Calculated properties

## BiLa₃O₆ [R3̄], gap: own, wavelength: 532, height: 106
r2SCAN, with independent particles results
highest principal refractive index n_max (532 nm): 2.29

## AgAlSiTe4 [I-4]
r2SCAN with the gap of HSE06, with independent particles results
highest principal refractive index n_max (532 nm): 3.49

## Zn3SeS2 [Cc]
r2SCAN with the gap of HSE06, with independent particles results
highest principal refractive index n_max (532 nm): 2.49